amorphous HfO$_{2}$ film surface with an areal OH density of 6.7/nm², reaction O-[C3H9Si]* + LaCp3 → O-La(C5H5)2* + [C3H9Si]C5H5 (LaCp3 = tris(cyclopentadienyl)lanthanum) at a full inhibitor layer of (dimethylamino)trimethylsilane (bound by SiMe3(NMe2) + H* → SiC3H9* + C2H7N; 2.5 per nm²), less one molecule per cell,, supercell area 1.19 nm², p$_{gas}$ = 10 Pa
functional: transition-state theory on rev-vdW-DF2//r²SCAN+rVV10
remark: not checked against measurements; a spectator ligand has slipped on or left its metal; one patch of a glass that a learned potential made; with estimated vibrations
log10(r$_{net}$ / s⁻¹) per site at 150 °C, competing reactions neglected: -19.8
log10(r$_{net}$ / s⁻¹) per site at 250 °C, competing reactions neglected: -16.5
log10(r$_{net}$ / s⁻¹) per site at 350 °C, competing reactions neglected: -14.2